First-principles data

According to DFT-HSE06, Fe in an interstitial position in diamond cubic Si (charge +1, spin 3/2, about C3v symmetry, nucleus: Si with 4 Si at 2.33 to 2.35 Å, 4.8 Å from the atom with the most spin) (remark: the isotropic part lacks core polarization) has a smallest-magnitude principal value of the ²⁹Si hyperfine tensor of -4.73 MHz, a median-magnitude eigenvalue of A(²⁹Si) of -4.73 MHz and a silicon-29 hyperfine interaction along the principal axis of strongest coupling of -8.13 MHz.

According to DFT-HSE06, Si-site Mn in 4H-SiC in P63mc, No. 186 (4H polytype, charge -1, spin 2, on the quasi-cubic site of Si, about Cs symmetry, nucleus: Si with 4 C at 1.87 to 1.90 Å, 3.05 Å from the atom with the most spin) (remark: the isotropic part lacks core polarization) has a smallest-magnitude principal value of the ²⁹Si hyperfine tensor of -4.93 MHz, a median-magnitude eigenvalue of A(²⁹Si) of -5.19 MHz and a silicon-29 hyperfine interaction along the principal axis of strongest coupling of -7.43 MHz.

At the DFT-HSE06 level, Al on Si's site next to interstitial H in Si2N2O in Cmc21 (charge -1, spin 1/2, about C1 symmetry, nucleus: Si with 1 O at 1.62 Å and 3 N at 1.71 to 1.73 Å, 2.89 Å from the atom with the most spin) (remark: this charge is never the stable one; the isotropic part lacks core polarization) shows a smallest-magnitude principal value of the ²⁹Si hyperfine tensor of -0.49 MHz, a median-magnitude eigenvalue of A(²⁹Si) of -0.53 MHz and a silicon-29 hyperfine interaction along the principal axis of strongest coupling of -2.08 MHz.

At the DFT-HSE06 level, a missing Si atom in zircon (ZrSiO4) (charge -1, spin 1/2, about C1 symmetry, nucleus: Si with 4 O at 1.62 to 1.63 Å, 2.94 Å from the atom with the most spin) (remark: the state is in doubt; the isotropic part lacks core polarization) shows a smallest-magnitude principal value of the ²⁹Si hyperfine tensor of 0.31 MHz, a median-magnitude eigenvalue of A(²⁹Si) of 0.34 MHz and a silicon-29 hyperfine interaction along the principal axis of strongest coupling of -1.15 MHz.

According to DFT-HSE06, Si-site Al paired with N-site C in β-Si3N4 (charge +1, spin 1/2, on the N site with 3 Si at a mean 1.73 Å, about C1 symmetry, nucleus: Si with 3 N at 1.71 to 1.73 Å and 1 C at 1.93 Å, 1.93 Å from the atom with the most spin, the higher in isotropic coupling's size of 2 such) (remark: the isotropic part lacks core polarization) has a smallest-magnitude principal value of the ²⁹Si hyperfine tensor of 17.4 MHz, a median-magnitude eigenvalue of A(²⁹Si) of 22.2 MHz and a silicon-29 hyperfine interaction along the principal axis of strongest coupling of 23.6 MHz.

According to DFT-HSE06, Si-site Ag in quartz (SiO2) in P3221, No. 154 (charge 0, spin 1/2, about C2 symmetry, nucleus: Si with 4 O at 1.61 to 1.62 Å, 4.13 Å from the atom with the most spin, mean of 2 alike) (remark: HSE06, which gave the structure, may spread the hole too far; the isotropic part lacks core polarization) has a smallest-magnitude principal value of the ²⁹Si hyperfine tensor of -0.92 MHz, a median-magnitude eigenvalue of A(²⁹Si) of -0.94 MHz and a silicon-29 hyperfine interaction along the principal axis of strongest coupling of -2.15 MHz.

At the DFT-HSE06 level, Ge on Hf's site in HfSiO4 in I41/amd (charge -1, spin 1/2, about C2v symmetry, nucleus: Si with 4 O at 1.62 to 1.63 Å, 3.5 Å from the atom with the most spin, mean of 2 alike) (remark: this charge is never the stable one; the isotropic part lacks core polarization) shows a smallest-magnitude principal value of the ²⁹Si hyperfine tensor of -17.9 MHz, a median-magnitude eigenvalue of A(²⁹Si) of -17.9 MHz and a silicon-29 hyperfine interaction along the principal axis of strongest coupling of -23.8 MHz.